Computed values

Dilute-limit Si incorporation in Ru$_7$Mo (space group P$\bar{6}$m2) was studied in r²SCAN (remark: it replaces Ru; with a chemical potential of -0.02 eV for the replaced atom), where its dissolution energy from the elemental solute equals -0.61 eV.
Within r²SCAN, dilute-limit Pt incorporation in WTi (space group Fd$\bar{3}$m) (remark: it replaces W; with a chemical potential of -0.11 eV for the replaced atom) is found to have a dissolution energy from the elemental solute of -1.86 eV.
Within r²SCAN, dilute-limit Ta incorporation in MoHfN$_2$ (space group Pnma) (remark: it replaces Mo; with a chemical potential of 0.0 eV for the replaced atom) is found to have a dissolution energy from the elemental solute of -1.34 eV.
Dilute-limit Ir incorporation in B33 nickel titanium (space group Cmcm) was studied in r²SCAN (remark: it replaces Ni; with a chemical potential of -0.76 eV for the replaced atom), where its dissolution energy from the elemental solute equals -1.74 eV.
Dilute-limit P incorporation in IrLaSi (space group P2$_1$3) was studied in r²SCAN (remark: it replaces Si; with a chemical potential of -1.7 eV for the replaced atom), where its dissolution energy from the elemental solute equals -2.59 eV.
Within r²SCAN, dilute-limit Zr incorporation in tungsten (remark: it replaces W) is found to have a dissolution energy from the elemental solute of 0.20 eV, a solution energy referenced to the solute chemical potential at saturation of 0.60 eV, a solute-induced volume change of 4.1 Å³ per solute atom and a strongest solute–vacancy binding energy among neighboring sites of 0.23 eV.
Within r²SCAN, dilute-limit Sc incorporation in beta-Al$_{12}$Mg$_{17}$ (remark: it replaces Mg; with a chemical potential of -0.03 eV for the replaced atom) is found to have a dissolution energy from the elemental solute of -1.39 eV.
Dilute-limit Al incorporation in zeta-dimanganese nitride (space group Pbcn) was studied in r²SCAN (remark: it replaces Mn; with a chemical potential of -0.04 eV for the replaced atom), where its dissolution energy from the elemental solute equals 0.01 eV.
Within r²SCAN, dilute-limit Ca incorporation in Ti$_3$SiN (space group Cmcm) (remark: it replaces Ti; with a chemical potential of -0.84 eV for the replaced atom) is found to have a dissolution energy from the elemental solute of 2.13 eV.
Within r²SCAN, dilute-limit Ta incorporation in ordered Hf$_{0.5}$Ti$_{0.5}$N (space group P4/mmm) (remark: it replaces Hf; with a chemical potential of -2.08 eV for the replaced atom) is found to have a dissolution energy from the elemental solute of -0.62 eV.
Within r²SCAN, a dilute Zr solute in L10 FePt (space group P4/mmm) (remark: it replaces Fe; with a chemical potential of -0.43 eV for the replaced atom) is found to have a dissolution energy from the elemental solute of -2.05 eV.
A dilute Ga solute in Mn2CoGe (space group Imm2) was studied in r²SCAN (remark: it replaces Ge; with a chemical potential of -0.23 eV for the replaced atom), where its dissolution energy from the elemental solute equals -0.66 eV.
The dilute point defect B$_{\mathrm{Si}}$ in ordered TiGe$_{0.25}$Si$_{1.75}$ (space group I2$_1$2$_1$2$_1$) was studied in r²SCAN (remark: with a chemical potential of -0.05 eV for the replaced atom), where its dissolution energy from the elemental solute equals 1.66 eV.
Within r²SCAN, dilute-limit Cu incorporation in Al$_6$Mn (space group Cmcm) (remark: it replaces Al; with a chemical potential of 0.0 eV for the replaced atom) is found to have a dissolution energy from the elemental solute of -0.14 eV.
Dilute-limit Ni incorporation in Y$_5$Ge$_3$ (space group P6$_3$/mcm) was studied in r²SCAN (remark: it replaces Ge; with a chemical potential of -2.47 eV for the replaced atom), where its dissolution energy from the elemental solute equals -0.11 eV.
Dilute-limit Sn incorporation in manganese metal (space group I$\bar{4}$3m) was studied in r²SCAN (remark: it replaces Mn), where its dissolution energy from the elemental solute equals -0.23 eV and its solute-induced volume change equals 3.2 Å³ per solute atom.